Calculated properties

crystal; symmetry; functional; result
MgAg4Zn4; I4/mmm; DFT-r2SCAN; "Drude plasma frequency 8.29 eV; root mean square (RMS) electron velocity on the Fermi surface 13.0 ×10⁵ m/s; ρ0 × λ 9.59 ×10⁻¹⁶ Ω m²; lowest plasma frequency ωp 8.10 eV; Drude plasma energy (maximum over directions) 8.65 eV; figure of merit ρλ along the optimal transport axis 8.96 ×10⁻¹⁶ Ω m²"
ordered ScTiSb0.5As0.5; I4mm; DFT-r2SCAN; "Drude plasma frequency 1.84 eV; root mean square (RMS) electron velocity on the Fermi surface 2.21 ×10⁵ m/s; ρ0 × λ 34.8 ×10⁻¹⁶ Ω m²; lowest plasma frequency ωp 1.60 eV; Drude plasma energy (maximum over directions) 1.95 eV; figure of merit ρλ along the optimal transport axis 31.3 ×10⁻¹⁶ Ω m²"
LaRh5; Imma; DFT-r2SCAN; "Drude plasma frequency 3.08 eV; root mean square (RMS) electron velocity on the Fermi surface 2.30 ×10⁵ m/s; ρ0 × λ 13.0 ×10⁻¹⁶ Ω m²; lowest plasma frequency ωp 3.05 eV; Drude plasma energy (maximum over directions) 3.12 eV; figure of merit ρλ along the optimal transport axis 12.7 ×10⁻¹⁶ Ω m²"
hafnium zirconium nickel phosphide (HfZr2Ni4P4); Pm; DFT-r2SCAN; "Drude plasma frequency 1.24 eV; root mean square (RMS) electron velocity on the Fermi surface 1.99 ×10⁵ m/s; ρ0 × λ 71.6 ×10⁻¹⁶ Ω m²; lowest plasma frequency ωp 1.08 eV; Drude plasma energy (maximum over directions) 1.38 eV; figure of merit ρλ along the optimal transport axis 64.3 ×10⁻¹⁶ Ω m²"
bismuth copper oxide (Bi5Cu2O12); C2/m; r2SCAN+U; "Drude plasma frequency 1.04 eV; root mean square (RMS) electron velocity on the Fermi surface 1.57 ×10⁵ m/s; ρ0 × λ 77.4 ×10⁻¹⁶ Ω m²; lowest plasma frequency ωp 0.82 eV; Drude plasma energy (maximum over directions) 1.26 eV; figure of merit ρλ along the optimal transport axis 53.9 ×10⁻¹⁶ Ω m²"
Hf-Co compound Hf3Co2; Immm; DFT-r2SCAN; "Drude plasma frequency 3.74 eV; root mean square (RMS) electron velocity on the Fermi surface 3.05 ×10⁵ m/s; ρ0 × λ 11.9 ×10⁻¹⁶ Ω m²; lowest plasma frequency ωp 3.36 eV; Drude plasma energy (maximum over directions) 3.94 eV; figure of merit ρλ along the optimal transport axis 10.9 ×10⁻¹⁶ Ω m²"
Pt-In compound Pt2In3; P-3m1; DFT-r2SCAN; "Drude plasma frequency 5.38 eV; root mean square (RMS) electron velocity on the Fermi surface 10.5 ×10⁵ m/s; ρ0 × λ 18.6 ×10⁻¹⁶ Ω m²; lowest plasma frequency ωp 4.17 eV; Drude plasma energy (maximum over directions) 5.89 eV; figure of merit ρλ along the optimal transport axis 15.8 ×10⁻¹⁶ Ω m²"
Hf2CuSb3; P-4m2; DFT-r2SCAN; "Drude plasma frequency 3.86 eV; root mean square (RMS) electron velocity on the Fermi surface 4.99 ×10⁵ m/s; ρ0 × λ 18.8 ×10⁻¹⁶ Ω m²; lowest plasma frequency ωp 2.19 eV; Drude plasma energy (maximum over directions) 4.47 eV; figure of merit ρλ along the optimal transport axis 15.0 ×10⁻¹⁶ Ω m²"
Zr-Cu-Au compound Zr2Cu2Au; P4/mbm; DFT-r2SCAN; "Drude plasma frequency 3.55 eV; root mean square (RMS) electron velocity on the Fermi surface 3.00 ×10⁵ m/s; ρ0 × λ 12.3 ×10⁻¹⁶ Ω m²; lowest plasma frequency ωp 2.54 eV; Drude plasma energy (maximum over directions) 4.99 eV; figure of merit ρλ along the optimal transport axis 6.42 ×10⁻¹⁶ Ω m²"
Y-Mg-Zn compound YMgZn3; Cmcm; DFT-r2SCAN; "Drude plasma frequency 4.43 eV; root mean square (RMS) electron velocity on the Fermi surface 5.68 ×10⁵ m/s; ρ0 × λ 15.3 ×10⁻¹⁶ Ω m²; lowest plasma frequency ωp 2.32 eV; Drude plasma energy (maximum over directions) 5.83 eV; figure of merit ρλ along the optimal transport axis 9.46 ×10⁻¹⁶ Ω m²"
Ti-Ni-Cu-In compound TiNiCuIn; F-43m; DFT-r2SCAN; "Drude plasma frequency 3.25 eV; root mean square (RMS) electron velocity on the Fermi surface 3.57 ×10⁵ m/s; ρ0 × λ 17.0 ×10⁻¹⁶ Ω m²"
Mn-Rh-Ir compound MnRhIr2; I-4m2; DFT-r2SCAN; "Drude plasma frequency 4.59 eV; root mean square (RMS) electron velocity on the Fermi surface 3.50 ×10⁵ m/s; ρ0 × λ 9.71 ×10⁻¹⁶ Ω m²; lowest plasma frequency ωp 2.54 eV; Drude plasma energy (maximum over directions) 5.32 eV; figure of merit ρλ along the optimal transport axis 7.59 ×10⁻¹⁶ Ω m²"
NiPd; Pmma; DFT-r2SCAN; "Drude plasma frequency 5.39 eV; root mean square (RMS) electron velocity on the Fermi surface 4.12 ×10⁵ m/s; ρ0 × λ 9.43 ×10⁻¹⁶ Ω m²; lowest plasma frequency ωp 4.96 eV; Drude plasma energy (maximum over directions) 6.05 eV; figure of merit ρλ along the optimal transport axis 7.45 ×10⁻¹⁶ Ω m²"
Sr-Zn-In compound SrZnIn3; Cmcm; DFT-r2SCAN; "Drude plasma frequency 4.85 eV; root mean square (RMS) electron velocity on the Fermi surface 9.49 ×10⁵ m/s; ρ0 × λ 21.3 ×10⁻¹⁶ Ω m²; lowest plasma frequency ωp 3.02 eV; Drude plasma energy (maximum over directions) 5.82 eV; figure of merit ρλ along the optimal transport axis 16.0 ×10⁻¹⁶ Ω m²"
strontium gold indium antimonide (SrAu6InSb2); Cmcm; DFT-r2SCAN; "Drude plasma frequency 3.67 eV; root mean square (RMS) electron velocity on the Fermi surface 7.48 ×10⁵ m/s; ρ0 × λ 28.6 ×10⁻¹⁶ Ω m²; lowest plasma frequency ωp 2.17 eV; Drude plasma energy (maximum over directions) 4.96 eV; figure of merit ρλ along the optimal transport axis 17.1 ×10⁻¹⁶ Ω m²"
V-Co-Ni-Pt compound VCoNiPt; Pmmm; DFT-r2SCAN; "Drude plasma frequency 4.17 eV; root mean square (RMS) electron velocity on the Fermi surface 3.44 ×10⁵ m/s; ρ0 × λ 11.0 ×10⁻¹⁶ Ω m²; lowest plasma frequency ωp 4.00 eV; Drude plasma energy (maximum over directions) 4.27 eV; figure of merit ρλ along the optimal transport axis 10.3 ×10⁻¹⁶ Ω m²"
BaPd2Zn; R-3m; DFT-r2SCAN; "Drude plasma frequency 4.74 eV; root mean square (RMS) electron velocity on the Fermi surface 7.38 ×10⁵ m/s; ρ0 × λ 17.1 ×10⁻¹⁶ Ω m²; lowest plasma frequency ωp 3.24 eV; Drude plasma energy (maximum over directions) 5.34 eV; figure of merit ρλ along the optimal transport axis 14.0 ×10⁻¹⁶ Ω m²"
ordered LaSe0.25S0.75; Cmmm; r2SCAN+rVV10; "Drude plasma frequency 4.05 eV; root mean square (RMS) electron velocity on the Fermi surface 5.33 ×10⁵ m/s; ρ0 × λ 17.4 ×10⁻¹⁶ Ω m²; lowest plasma frequency ωp 3.56 eV; Drude plasma energy (maximum over directions) 4.46 eV; figure of merit ρλ along the optimal transport axis 15.2 ×10⁻¹⁶ Ω m²"
MgAgZn2; Pmmn; DFT-r2SCAN; "Drude plasma frequency 7.36 eV; root mean square (RMS) electron velocity on the Fermi surface 11.7 ×10⁵ m/s; ρ0 × λ 11.1 ×10⁻¹⁶ Ω m²; lowest plasma frequency ωp 6.60 eV; Drude plasma energy (maximum over directions) 7.77 eV; figure of merit ρλ along the optimal transport axis 10.5 ×10⁻¹⁶ Ω m²"
Ti-Ir-Ga compound TiIr6Ga5; Immm; DFT-r2SCAN; "Drude plasma frequency 4.03 eV; root mean square (RMS) electron velocity on the Fermi surface 5.62 ×10⁵ m/s; ρ0 × λ 17.8 ×10⁻¹⁶ Ω m²; lowest plasma frequency ωp 2.78 eV; Drude plasma energy (maximum over directions) 5.59 eV; figure of merit ρλ along the optimal transport axis 9.50 ×10⁻¹⁶ Ω m²"
CaMn4O8; R-3m; r2SCAN+U; "Drude plasma frequency 0.61 eV; root mean square (RMS) electron velocity on the Fermi surface 1.11 ×10⁵ m/s; ρ0 × λ 156 ×10⁻¹⁶ Ω m²; lowest plasma frequency ωp 0.41 eV; Drude plasma energy (maximum over directions) 0.69 eV; figure of merit ρλ along the optimal transport axis 129 ×10⁻¹⁶ Ω m²"
Y-Fe-Al compound Y2Fe15Al2; R-3m; DFT-r2SCAN; "Drude plasma frequency 3.25 eV; root mean square (RMS) electron velocity on the Fermi surface 3.05 ×10⁵ m/s; ρ0 × λ 18.1 ×10⁻¹⁶ Ω m²; lowest plasma frequency ωp 3.12 eV; Drude plasma energy (maximum over directions) 3.49 eV; figure of merit ρλ along the optimal transport axis 17.3 ×10⁻¹⁶ Ω m²"
zirconium telluride (ZrTe2); P63mc; r2SCAN+rVV10; "Drude plasma frequency 1.51 eV; root mean square (RMS) electron velocity on the Fermi surface 3.36 ×10⁵ m/s; ρ0 × λ 85.5 ×10⁻¹⁶ Ω m²; lowest plasma frequency ωp 0.32 eV; Drude plasma energy (maximum over directions) 1.84 eV; figure of merit ρλ along the optimal transport axis 58.2 ×10⁻¹⁶ Ω m²"
Ca-La-Co compound CaLa8Co2; C2/m; DFT-r2SCAN; "Drude plasma frequency 1.96 eV; root mean square (RMS) electron velocity on the Fermi surface 2.20 ×10⁵ m/s; ρ0 × λ 30.7 ×10⁻¹⁶ Ω m²; lowest plasma frequency ωp 1.77 eV; Drude plasma energy (maximum over directions) 2.15 eV; figure of merit ρλ along the optimal transport axis 26.4 ×10⁻¹⁶ Ω m²"